First-principles data

Calculations on Pd migration by the vacancy mechanism in NiAl (space group Pm-3m) (on Ni's site, paired with a vacancy of Ni) with r2SCAN yield a m_Pd at the TS of 0.0 μB, a relaxation volume at the saddle point of 8.7 Å^3, a shortest Pd–Al separation in the transition-state geometry of 2.52 Å and a shortest Pd–Ni separation in the transition-state geometry of 2.79 Å.